{"formula": "CuPt-ordered GaInSb2", "xc": "r²SCAN", "elastic constant C44 [GPa]": 23.88, "Poisson's ratio (Hill average)": 0.264, "Vickers hardness (empirical estimate) [GPa]": 3.991, "longitudinal speed of sound in a polycrystal [km/s]": 3.856, "transverse speed of sound in a polycrystal [km/s]": 2.184, "elastic Debye temperature [K]": 227.6}
{"formula": "In2Cd2O5", "sg": "P63/mmc", "xc": "GGA-PBE", "elastic constant C44 [GPa]": 23.19, "Poisson's ratio (Hill average)": 0.396, "longitudinal speed of sound in a polycrystal [km/s]": 4.852, "transverse speed of sound in a polycrystal [km/s]": 2.016, "elastic Debye temperature [K]": 273.3}
{"formula": "Hf3Si5C8", "sg": "P-4", "xc": "PET-OMAD-S (machine-learned potential)", "elastic constant C44 [GPa]": 87.47, "Poisson's ratio (Hill average)": 0.341, "longitudinal speed of sound in a polycrystal [km/s]": 6.412, "transverse speed of sound in a polycrystal [km/s]": 3.152, "elastic Debye temperature [K]": 457.4}
{"formula": "AlFeBi2O6", "sg": "R3", "xc": "MACE-MPA-0 (machine-learned potential)", "remark": "not the ground state", "elastic constant C44 [GPa]": 41.15, "Poisson's ratio (Hill average)": 0.300, "longitudinal speed of sound in a polycrystal [km/s]": 4.591, "transverse speed of sound in a polycrystal [km/s]": 2.456, "elastic Debye temperature [K]": 353.2}